compound  space group  functional  result
WSBr4  I4  r2SCAN+rVV10  total magnetic moment per atom 0.00 μB/atom
LiPaO3  R3c  r²SCAN  computed bandgap energy 3.65 eV
AgMnF6  P-1  GGA-PBE  D_calc 4.09 g/cm^3; signed distance to the hull of all other phases (positive above) -46 meV atom⁻¹; E_coh per atom 3.56 eV per atom
Ba2Ce2U3O11  R-3m  r2SCAN+U  V/N 15.9 Å³/atom